First-principles data

Al2LuLaO6 (P2_1/c, No. 14)
functional: HSE03
calculated VBM–CBM gap: 4.58 eV